Computed values

Fm-3m BaS(100) on Ia-3 Lu2O3(100)
functional: r2SCAN+rVV10
work of separation: 1.35 J/m²
shortest distance across: 2.46 Å
interface dipole: 0.694 eV

ZnS (111)A (F-43m) on top of Ge2Sb2Te5 (0001) (P-3m1), coincidence cell 2
functional: r2SCAN+rVV10
work of separation: 0.325 J/m²
shortest distance across: 3.07 Å
interface dipole: 0.225 eV

Cu (001)/Sn-terminated Zr2SnC (0001)
functional: r2SCAN+rVV10
work of separation: 2.64 J/m²
work of adhesion (at most twice the metal's surface energy): 2.64 J/m²
contact angle: 72.2 degrees
spacing: 2.20 Å

Fm-3m CaS(100) on I-42d CdGeAs2(100)
functional: r2SCAN+rVV10
work of separation: 0.639 J/m²
shortest distance across: 2.44 Å
interface dipole: -0.931 eV

NbC (100) (Fm-3m) on top of Ni2Si (100) (Pnma)
functional: r2SCAN+rVV10
work of separation: 3.46 J/m²
shortest distance across: 1.84 Å
contact potential: -0.875 eV

AgCl (100) (Fm-3m) on top of CuScO2 (11-20) (P6_3/mmc)
functional: r2SCAN+rVV10
work of separation: 1.05 J/m²
shortest distance across: 2.31 Å
interface dipole: 0.669 eV

Pca21 ZrO2(110) on Pnma BaI2(101)
functional: r2SCAN+rVV10
work of separation: 0.727 J/m²
shortest distance across: 2.49 Å
interface dipole: -0.0810 eV

P-3m1 CaI2(0001) on P21/c Ba2Bi2O5(10-1)
functional: r2SCAN+rVV10
work of separation: 0.217 J/m²
shortest distance across: 3.32 Å
interface dipole: 0.0107 eV

KF (100) (Fm-3m) on top of BN (100) (F-43m), coincidence cell 2
functional: r2SCAN+rVV10
work of separation: 1.24 J/m²
shortest distance across: 1.66 Å
interface dipole: -5.05 eV

ZnO (0001)A (P6_3mc) on top of Tm2O2S (0001) (P-3m1)
functional: r2SCAN+rVV10
work of separation: 1.98 J/m²
shortest distance across: 1.98 Å
interface dipole: 1.00 eV

BaAg5 (11-21) (P6/mmm) on top of SrO (100) (Fm-3m)
functional: r2SCAN+rVV10
remark: this method failed a lab check: work of separation
work of separation: 0.770 J/m²

Fm-3m PbF2(110) on F-43m GaSb(110)
functional: r2SCAN+rVV10
work of separation: 0.773 J/m²
shortest distance across: 1.90 Å
interface dipole: -1.22 eV

P63mc CdSe(11-20) on P63mc MgTe(10-10)
functional: r2SCAN+rVV10
work of separation: 0.457 J/m²
shortest distance across: 2.56 Å
interface dipole: -0.191 eV

ScSi (001) (Cmcm) on top of AlN (10-10) (P6_3mc)
functional: r2SCAN+rVV10
remark: this method failed a lab check: work of separation
work of separation: 1.70 J/m²

R-3m Sb(0001) on I-42m Cu2CdSnTe4(101)
functional: r2SCAN+rVV10
remark: this method failed a lab check: work of separation
work of separation: 0.477 J/m²

P63/mmc Mg(0001) on P63/mcm Ti5Si3(0001)
functional: r2SCAN+rVV10
work of separation: 1.85 J/m²
shortest distance across: 2.62 Å
contact potential: -0.515 eV